Simulation summary

bare Ru(0001), surface Ru atom (bonded to 9 Ru, and to 2 C of the adsorbate; 0.1 Å above the adsorbate-free surface's top heavy atom; one of 2 alike) beside intact adsorbed ZrCp(NMe2)3, coverage 0.99 per nm² | r2SCAN+rVV10 (remark: partly dissociated, with a bond stretched by over 18%) | length of the shortest ruthenium–ruthenium bond 2.61 angstrom | longest Ru-Ru bond distance 2.77 angstrom | min. Ru-C bond length (C in adsorbate) 2.19 angstrom | longest surface–adsorbate Ru–C bond 2.21 angstrom